Calculated properties

a-InGaZnO (In:Ga:Zn = 4:2:3), O atom (neighbours Ga at 1.92 Å (which has 4 O), Zn at 1.94 Å (4 O), Ga at 1.98 Å (5 O), In at 2.63 Å (5 O); 3.35 Å from the defect) at an O vacancy (charge 0; the missing O was bonded to 2 In and 1 Ga; nearest metals Ga at 1.4 Å, In at 1.8 Å, In at 2.3 Å, Zn at 2.7 Å and Zn at 3.4 Å), broadening = 1 eV, energy calibrated to expt. ZnO peak / r²SCAN with half a core hole (remark: such values missed their lab check; a learned potential made the glass) / E_onset (O K-edge, σ = 0.25 Mb) 532.10 eV / centre of gravity of the oxygen K-edge X-ray absorption spectrum over 528–548 eV 538.88 eV / O K-edge XANES peak energy (peak 1 of 2) 534.9 eV / O K-edge absorption peak energy (2nd of 2 peaks) 538.4 eV
β-Ga2O3, substitutional phosphorus impurity at the oxygen site, O site, CN = 3 (Ga), d_avg = 1.91 Å, M = 1 μB (q = 0), 0 μB (q = -1) / HISS (remark: one charge is never the lowest (negative U)) / ΔQ (0/-1) 3.25 amu^½ Å / largest atomic displacement between the 0 and -1 charge states 0.28 Å
α-SnO (space group P4/nmm), In on Sn's site next to a vacancy of O, charge -1 / r²SCAN (remark: such values missed their lab check, which had only other elements) / initial-state chemical shift of the Sn 3d binding energy with respect to the defect-free host, averaged over 2 atoms located 2.7 Å from the center of the defect -0.21 eV / initial-state shift in Sn 3d core-electron binding energy (ΔCEBE) from its perfect-crystal value, for a single atom 2.8 Å from the defect center -0.24 eV / tin 3d initial-state chemical shift in binding energy, referenced to the perfect lattice and averaged over the 2 atoms in the lower-valued of 2 distinct sets lying 3.8 Å from the centre of the defect -0.22 eV / initial-state Sn 3d core-level binding energy shift relative to the pristine crystal, averaged over 2 atoms at 3.8 Å from the defect center (higher value of 2 inequivalent site types at that distance) -0.15 eV / initial-state chemical shift of the Sn 3d binding energy with respect to the defect-free host, averaged over 2 atoms located 3.9 Å from the center of the defect -0.22 eV / initial-state chemical shift of the Sn 3d binding energy with respect to the defect-free host, averaged over 2 atoms located 4.6 Å from the center of the defect -0.11 eV
polar orthorhombic (Pca21) Hf0.5Zr0.5O2 with Sc on 12.5% of the cation sites and W on 6.25% of the cation sites, stress-free, one quasi-random Hf13Zr13Sc4W2O64 cell, lowest unconstrained path found for polarization reversal in 32 formula units / r²SCAN (remark: not checked against measurements) / energy barrier for polarization reversal 24.2 meV per formula unit
the aqueous cleavage of the Si-Cl bond of Si(SiH3)3-Cl (a cluster model of silicon after a halogen's etch) by acid hydrolysis with H3O⁺, 1 further explicit water, etchant at 1 mol/L, direct path with no adduct / LC-ωPBE-D3(BJ)/SMD//B3LYP-D4 (remark: this method missed its lab check; rough, as its top isn't a saddle; with so few waters the barrier may be far off) / effective activation Gibbs energy at 25 °C (maximum rise above the lowest preceding minimum, reactants included) 119.0 kJ/mol / decadic logarithm of the Eyring–Polanyi rate per bond in s⁻¹ at 25 °C with etchant at 1 mol dm⁻³ -8.1
Ge(100)-(2×1) surface with one OH and one H per dimer (all OH on the same side of the dimer row), etch step (*Ge)2(*GeH)Ge(OH) + HCl(g) → (*Ge)2GeCl(OH) + *GeH2 (HCl breaking the Ge-Ge dimer bond), Ge centre, initial d(Ge–O) = 1.80 Å, d(Ge–Ge) = 2.44, 2.45, 2.51 Å, breaking the bond initially 2.51 Å long, 1.28 nm² cell / r²SCAN+rVV10 / zero-point energy correction to the TS energy with respect to the isolated reactants -0.02 eV / zero-point energy correction to the reaction energy relative to the separated reactants 0.05 eV
InF3(01-12), ligand transfer F* + AlCl(CH3)2 → Cl* + AlF(CH3)2, which hands Cl to a top In atom (originally bonded to 6 F; already with 1 Cl in place of as many F), 1.17 nm² cell / transition-state theory on r²SCAN+rVV10 (remark: this method missed its lab check on barriers; a barrierless path may exist; a higher saddle may lie on the way; a lower path may exist; other bonds change too; the barrier may be largely the molecule's release from another site; the products lie above the transition state) / log10(k/s⁻¹) from the adsorbed state at 150 °C -0.7 / log10(k/s⁻¹) from the adsorbed state at 250 °C 1.8 / log10(k/s⁻¹) from the adsorbed state at 350 °C 3.5
GaAlSb2 (space group P-4m2), substitutional manganese impurity at the aluminum site, ordered alloy / HSE06 (remark: spin-orbit coupling matters here, and is left out; may be too deep; less sure for a partly filled d or f shell; this method missed its lab check) / ε(0/−) − E_v 0.13 eV / E_c − ε(0/−) 0.96 eV
amorphous Ga-Zn oxide (Ga:Zn = 2:1), O atom (bonded to 3 Ga; 3.43 Å from the defect) at an O vacancy (charge 0; the missing O was bonded to 2 Ga and 1 Zn; nearest metals Ga at 1.4 Å, Zn at 1.7 Å, Ga at 1.8 Å, Zn at 3.3 Å and Ga at 3.5 Å) / r²SCAN (remark: not checked against measurements; a learned potential made the glass; with the core hole its sign may differ) / ΔE_B(O 1s, initial state) with respect to the pristine-film O average 0.38 eV / O 1s binding energy shift without final-state effects, relative to the same atom in the absence of the defect -0.03 eV
W on Hf's site near the interface of amorphous HfO2 on amorphous SiO2, 0.3 Å into the amorphous HfO2 from interface 2, at a site bonded to 7 O / HISS (remark: one site in one model; a metastable level in HSE06; includes a wider rearrangement of the stack; not converged with the cell's size; the same calculation in HSE06 missed its lab check) / ε(0/-2) − E_VBM, a-HfO2 4.81 eV
theta-Al2O3, substitutional hafnium impurity at the aluminum site complexed with a substitutional hafnium impurity at the aluminum site, most stable configuration of each charge state / HSE06 (remark: the supercell may bias an open shell's anisotropy; not checked against measurements) / change in charged-state formation energy at E_F = VBM, q = +1, hydrostatic ΔV/V = -1.5% 430 meV / change in charged-state formation energy at E_F = VBM, q = +1, hydrostatic ΔV/V = +1.5% -419 meV / E_form(ε_biax = -2%) − E_form(ε_biax = 0), (001) plane, q = +1, E_F = E_V 713 meV / E_form(ε_biax = +2%) − E_form(ε_biax = 0), (001) plane, q = +1, E_F = E_V -755 meV / ΔE^f (q = +1, E_F = E_v, σ ∥ [100], ε = -1%) 95 meV / ΔE^f (q = +1, E_F = E_v, σ ∥ [100], ε = +1%) -98 meV
monoclinic β-Ga2O3 (C2/m) with 4.17% of the Ga atoms replaced by Ta (1.6×10²¹ cm⁻³), periodically repeated neutral dopants, site with 6 O neighbors and point symmetry m, r2SCAN lattice constants of the pristine host, no SOC / LAK on r²SCAN geometries (remark: not checked against measurements) / M_rms·V_cell for dopant scattering of electrons (q = 0.67 Å⁻¹, states 1.21 eV from E_c) 19 eV Å³
pristine (-111) facet of m-HfO2, surface Hf atom (bonded to 5 O, and to I of the adsorbate; 0.8 Å below the adsorbate-free surface's top heavy atom) beside reacted TiI4 (split into I3Ti (on Hf and O) and I (on Hf)), adsorbed at a surface density of 0.76 × 10¹⁴ per cm² / PBEsol ΔSCF on r²SCAN+rVV10 geometries (remark: its lab check passed, but had no case like this; its calibration, in a metal, may not carry over; other products may be lower; less sure for a transition metal in a compound) / Hf 4f7/2 core ionization energy (relative to the vacuum level of the surface with no adsorbate, calibrated using one experimental peak) 21.08 eV
BiSbTe3 (space group P2/m), substitutional silicon impurity at the tellurium site, ordered-alloy host, defect on the 2n Wyckoff position with 1 Sb and 2 Bi neighbours (mean distance 3.04 Å) / r²SCAN+rVV10 / r_min(Si–Te), charge state q = 0 2.69 Å / Si off-site displacement, q = 0 0.28 Å
reaction Al(CH3CH(CH2)CH3)2(acac)* → Al(CH3CH(CH2)CH3)(acac)* + CH3CH(CH2)CH3* on Al/Cu-terminated θ-CuAl2(101), acac: acetylacetonate / rev-vdW-DF2 (remark: this method missed its lab check) / activation energy (E_a) relative to the adsorbed reactant state 0.47 eV / transition-state level on the energy profile, with the gas-phase reactant as zero -0.74 eV
a-InGaZnO (In:Ga:Zn = 5:1:3), O atom (bonded to 1 Ga and 2 Zn; to 1 In, 1 Ga and 1 Zn without the defect; 2.76 Å from the defect) at interstitial H (charge -1; as H on metal; nearest metals Zn at 1.7 Å, In at 1.9 Å, Zn at 2.6 Å, In at 3.2 Å and In at 3.3 Å) / r²SCAN (remark: not checked against measurements; a learned potential made the glass; usually not the lowest form at this charge; includes a lasting rearrangement of the glass; without the cell's charged background, about 0.2 eV higher per unit of positive charge; with the core hole its sign may differ) / ΔE_B(O 1s, initial state) with respect to the pristine-film O average -0.63 eV / O 1s binding energy shift without final-state effects, relative to the same atom in the absence of the defect -0.26 eV
SiC (space group P63mc), Li interstitial at the (4,4) quadruple Shockley stacking fault on the (0001) plane, 4H stacking, Zhdanov indices ordered towards the Si face, total charge +1 e / HSE06 on r²SCAN geometries (VASP) (remark: not checked against measurements; uncertain by about 0.01 eV from the potential step across the fault) / E_seg to the most favorable site near the polar fault's center, referenced to the side where the guest is lower in energy (negative = binding) 0.065 eV
the aqueous cleavage of the Ga-N bond of Ga(OH)F(H2O)-NHGa(OH)2(H2O) (a cluster model of GaN) by H2O2 (keeping its O-O bond), 3 further explicit waters, etchant at 1 mol/L, a path on which the metal first binds the new group / ωB97M-V/C-PCM//B3LYP-D4 (remark: this method missed its lab check; the change with temperature is unreliable; the metal has fewer neighbors than in many solids, so may react far more easily than its film; the metal may hold too few waters; ωB97M-V's barriers on metals are below measured ones; forms with a further bridge, which can be much lower, were left out) / decadic logarithm of the Eyring–Polanyi rate per bond in s⁻¹ at 80 °C with etchant at 1 mol dm⁻³ 3.0
cyclo[CCHCHCHCH]* → cyclo[CCCHCHCH]* + H* on Rh(100) / optB88-vdW//rev-vdW-DF2 (remark: the same calculation in rev-vdW-DF2 missed its lab check) / activation energy (E_a) relative to the adsorbed reactant state 0.66 eV
the reactant complex of the gas-phase protolysis Nb((CH3)3CN)(N(CH3)2)3 + (CH3)2NNH2 → Nb(CH3N(CH3)NH)((CH3)3CN)(N(CH3)2)2 + HN(CH3)2, singlet / PBE0-D3(BJ)//ωB97X-D3(BJ) (remark: not checked against measurements) / ΔH(298 K) relative to separated reactants -32.4 kJ/mol
Pd(111) with 1.0 Cl per nm² on its terrace, etch step *PdCl + *Cl → PdCl2(g) (the Pd is an adatom, and takes Cl from the terrace), 1.05 nm² cell / transition-state theory on RPBE//r²SCAN+rVV10 (remark: not checked against measurements; a higher saddle may lie on the way; its electronic state is in doubt; the products lie above the transition state) / log10 of the rate coefficient for barrier crossing in s⁻¹ at 25 °C 11.8
clean rutile TiO2(110), ordered monolayer of the alcohol C4H10O (R-OH → RO* + H*, R = butyl, H* on a surface anion), 2.61 molecules/nm², 1 per cell / r²SCAN+rVV10 on rev-vdW-DF2 geometries (remark: not checked against measurements; sensitive to the slab's thickness) / SAM formation energy per molecule vs the unfunctionalized surface and gas-phase precursor (negative if exothermic) -1.61 eV
reaction Ni(tmeda)Cl2* → NiCl2* + tmeda* on Al/Ni-terminated NiAl(110) precovered with 21.9 Ni per nm², 1.64 nm² cell, tmeda: tetramethylethylenediamine / harmonic transition-state theory on rev-vdW-DF2 (remark: this method missed its lab check on clean surfaces' barriers; the program warned about an electronic state; an adsorbed state may be short-lived; the path may rise further; only an estimate, as no saddle converged; may be too fast, as any rise to the separated fragments isn't counted) / log10(k_f/s⁻¹) at 200 °C 12.9 / log10(k_f/s⁻¹) at 300 °C 13.0 / log10(k_f/s⁻¹) at 400 °C 13.0
Ru(0001) with no preadsorbed species, band of the C-C stretch of CH bonded to two C and Ru (mixed with the skeletal bend at Ru bonded to two C and 9 Ru; bend of CH bonded to two C and Ru; the 3rd highest in wavenumber of 4 such; one mode per cell) at the reacting site after the step C5H5* → C5H4* + H* (earlier: Cp is adsorbed alone), lateral cell size 1.0 nm² / PBEsol (remark: such values missed their lab check in r2SCAN+rVV10; the product may have lower forms) / harmonic frequency ω 986 cm-1
an O vacancy holding one H in amorphous In2O3 (in cells of 150 atoms) / HISS (remark: a learned potential made the glass; not checked against measurements; leaves out levels buried in the valence band; some of its traps are shallow in r2SCAN, and may ionise in a larger cell) / σ of the occupied KS defect level over sites, charge -1 0.31 eV
H transport along the (10-11)/[1-210] symmetric tilt grain boundary in hexagonal close-packed Ti / PBEsol (remark: the same calculation in r2SCAN missed its lab check) / Arrhenius activation energy for diffusion along [1-210], including any point-defect formation term 0.42 eV / Arrhenius activation energy for diffusion along [10-1-2], including any point-defect formation term 0.55 eV / change in diffusion activation energy from bulk to boundary (direction of lowest activation energy) -0.12 eV / minimum Q_gb plus segregation energy, relative to lattice diffusion -0.21 eV
third intermediate in the aqueous cleavage of the Si-Si bond of SiF3-SiH2OH (a cluster model of silicon) by HF2⁻, 3 further explicit waters, etchant at 1 mol/L, associative path; at this point: with the bond broken and a new group on the center / ωB97M-V/SMD//B3LYP-D4 / intrinsic atomic orbital partial charge on the central silicon atom 2.10 e / IAO charge q(Si) of the leaving atom 0.13 e
aqueous cleavage of the Ti-N bond of Ti(OOH)(OH)2-NHTi(OH)3 (a cluster model of titanium nitride in peroxide) by HF with H3O⁺, reactants plus 3 explicit H2O, preformed etchant complex conc. 1 M, incoming group attaches to the metal first / LC-ωPBE-D3(BJ)/SMD//B3LYP-D4 (remark: this method missed its lab check; includes the metal's uptake of water; the metal may hold too few waters; forms with a further bridge, which can be much lower, were left out) / ΔG of the reactant complex vs. separated reactants (25 °C) -54.2 kJ/mol / Gibbs free energy of the first transition state (Ti-F bond formation) relative to the separated reactants at 25 °C -20.8 kJ/mol / Gibbs energy with respect to the infinitely separated reactants of the intermediate with the bond intact and a new group other than water coordinated to the metal at 25 °C -80.3 kJ/mol / ΔG_TS2 relative to the free reactants (Ti-N breaking, T = 25 °C) -44.3 kJ/mol / ΔG(separated reactants → product complex) at 25 °C -165.8 kJ/mol
Ru(C6H6)(chd) adsorbed on Al-terminated RuAl(100) precovered with 22.3 Ru per nm², 1.61 nm² cell, chd: 1,3-cyclohexadiene / rev-vdW-DF2 (remark: the surface itself rearranges; an adsorbate's ring lies on the surface, and has nearly left its metal; it may split as it lands; the search may have missed a lower arrangement of the layer) / Bader net charge Q_ads -0.77 e / work-function difference between the surface with and without the adsorbate -1.07 eV / highest unscaled harmonic adsorbate frequency ω_max 3082 cm-1
an extra Ag atom in porous organosilicate glass (SiCOH) with two methyl groups to three Si, charge +2, Fermi level at mid-gap, mean over cells' lowest sites / DD-PBE0 on r²SCAN geometries (remark: not checked against measurements; the glass is a bond-switching model; this method may prefer other sites) / insertion energy relative to an isolated Ag atom 2.45 eV
adjacent Nb_W–P_Se complex in free-standing monolayer 2H-WSe2 / r²SCAN+rVV10 (remark: depends on the cell's size; not checked against measurements) / formation energy when neutral (from bcc Nb, black P, bcc W and solid Se) 0.59 eV
Ta2AlC (space group P63/mmc), substitutional molybdenum impurity at the aluminum site / optB86b-vdW on r²SCAN geometries (remark: not checked against measurements) / solution energy of Mo relative to bulk Mo and bulk Al 1.23 eV